formula	space group	case	expt.	theory	remark	theoretical band gap [eV]
ordered Si0.5Ge0.5	P3m1	(0001) biaxial strain, ε = -0.8%	Si0.5Ge0.5 (alloy, amorphous): optical gap = 1.45 eV (film, hydrogenated a-Si,Ge:H, about 50 at.% Ge, glow discharge, Tauc plot)	PBE	-	0.31
Ni2FeO3	P-3m1	(10-10) biaxial strain, ε = +1.6%	-	PBE	not the ground state	0.00